Computed values

We ran DFT (LDA) on C$_{3}$Si$_{4}$Ge$_{7}$ (R3m, rhombohedral) and found that its formation energy from the elements is 0.5 eV per atom.